Formula & Case & Functional & Remark & Result \\
\hline
a-InGaZnO$_4$ (low density, 5.53 g/cc) & In atom (bonded to 5 O; 3.57 Å from the defect) at interstitial H (charge +1; as a hydroxyl; nearest metals Zn at 2.4 Å, Zn at 2.5 Å, Zn at 2.7 Å, In at 3.1 Å and Ga at 3.4 Å) & LAK on r2SCAN geometries & such values missed their lab check, which had only other elements; a learned potential made the glass; includes a lasting rearrangement of the glass & quadrupole coupling C_Q of ¹¹⁵In 189 MHz \\
amorphous In-Ga-Zn-O (In:Ga:Zn = 1:1:4) & In atom (bonded to 6 O at 2.07 to 2.33 Å), quenched structure 4, no defects & r2SCAN with semicore states & such values missed their lab check, which had only other elements; a learned potential made the glass & quadrupole coupling C_Q of ¹¹⁵In 100 MHz \\
amorphous In-Ga-Zn-O (In:Ga:Zn = 10:1:1) & In atom (bonded to 5 O; to 6 O without the defect; 2.64 Å from the defect) at an O vacancy (charge 0; the missing O was bonded to 3 In; nearest metals In at 1.5 Å, In at 1.9 Å, In at 2.6 Å, In at 3.0 Å and In at 3.5 Å) & r²SCAN & such values missed their lab check, which had only other elements; a learned potential made the glass & quadrupole coupling C_Q of ¹¹⁵In 253 MHz; field-gradient asymmetry η 0.78 \\
amorphous In-Ga-Zn oxide (In:Ga:Zn = 2:1:1) & In atom (bonded to 6 O; 3.41 Å from the defect) at interstitial H (charge -1; as H on metal; nearest metals Zn at 1.6 Å, In at 2.1 Å, Ga at 2.7 Å, Zn at 2.8 Å and In at 3.2 Å) & LAK on r2SCAN geometries & such values missed their lab check, which had only other elements; a learned potential made the glass; usually not the lowest form at this charge & quadrupole coupling C_Q of ¹¹⁵In 325 MHz \\
amorphous In-Zn oxide (In:Zn = 5:1) & In atom (bonded to 6 O; 3.20 Å from the defect) at an O vacancy holding two H (charge +2; as one H on metal and a hydroxyl; the missing O was bonded to 4 In and 1 Zn; nearest metals Zn at 2.0 Å, In at 2.3 Å, In at 2.6 Å, In at 2.7 Å and In at 2.8 Å) & LAK on r2SCAN geometries & such values missed their lab check, which had only other elements; a learned potential made the glass & quadrupole coupling C_Q of ¹¹⁵In -164 MHz \\
amorphous In-Ga-Zn-O (In:Ga:Zn = 4:1:1) & In atom (bonded to 5 O; 2.72 Å from the defect) at interstitial H (charge -1; as a hydroxyl; nearest metals In at 2.5 Å, Zn at 2.6 Å, In at 2.7 Å, In at 2.7 Å and In at 3.0 Å) & r²SCAN & such values missed their lab check, which had only other elements; a learned potential made the glass; it may ionize in a larger cell; metals trap two of the electrons, and in HSE06 such forms are almost never as stable as charge +1 & quadrupole coupling C_Q of ¹¹⁵In -336 MHz; field-gradient asymmetry η 0.54 \\
amorphous In-Ga-Zn oxide (In:Ga:Zn = 4:2:3) & In atom (bonded to 6 O; 3.75 Å from the defect) at interstitial H (charge -1; as a hydroxyl; nearest metals Ga at 2.4 Å, Zn at 2.6 Å, Zn at 2.8 Å, In at 2.9 Å and Ga at 3.0 Å) & LAK on r2SCAN geometries & such values missed their lab check, which had only other elements; a learned potential made the glass; metals trap two of the electrons, and in HSE06 such forms are almost never as stable as charge +1 & quadrupole coupling C_Q of ¹¹⁵In 150 MHz \\
amorphous In$_2$O$_3$ (a-In$_2$O$_3$) & In atom (bonded to 6 O at 2.06 to 2.40 Å), quenched structure 4, no defects & r2SCAN with semicore states & such values missed their lab check, which had only other elements; a learned potential made the glass; the sign means little, as η is near 1 & quadrupole coupling C_Q of ¹¹⁵In -263 MHz \\
amorphous In-Ga-Zn-O (In:Ga:Zn = 1:1:2) & In atom (bonded to 7 O at 2.12 to 2.52 Å), quenched structure 5, no defects & r²SCAN & such values missed their lab check, which had only other elements; a learned potential made the glass & quadrupole coupling C_Q of ¹¹⁵In -115 MHz; field-gradient asymmetry η 0.67 \\
amorphous indium zinc oxide with an atomic In:Zn ratio of 1:1 & In atom (bonded to 5 O; to 6 O without the defect; 2.61 Å from the defect) at an O vacancy (charge +2; the missing O was bonded to 3 In; nearest metals In at 1.9 Å, In at 2.1 Å, In at 2.6 Å, Zn at 2.9 Å and Zn at 3.3 Å) & r²SCAN & such values missed their lab check, which had only other elements; a learned potential made the glass & quadrupole coupling C_Q of ¹¹⁵In -167 MHz; field-gradient asymmetry η 0.22 \\
amorphous In-Ga-Zn-O (In:Ga:Zn = 5:1:6) & In atom (bonded to 6 O; 3.16 Å from the defect) at interstitial H (charge -1; as H on metal; nearest metals Ga at 1.6 Å, Ga at 2.4 Å, Zn at 2.4 Å, Zn at 2.9 Å and In at 3.2 Å) & LAK on r2SCAN geometries & such values missed their lab check, which had only other elements; a learned potential made the glass; usually not the lowest form at this charge; the sign means little, as η is near 1 & quadrupole coupling C_Q of ¹¹⁵In -236 MHz \\
amorphous indium gallium oxide with an atomic In:Ga ratio of 1:2 & In atom (bonded to 6 O; 2.39 Å from the defect) at an O vacancy (charge +2; the missing O was bonded to 2 In and 1 Ga; nearest metals Ga at 2.1 Å, In at 2.4 Å, In at 2.7 Å, Ga at 3.0 Å and Ga at 3.4 Å) & HSE06 on r2SCAN geometries & such values missed their lab check, which had only other elements; a learned potential made the glass & quadrupole coupling C_Q of ¹¹⁵In -203 MHz \\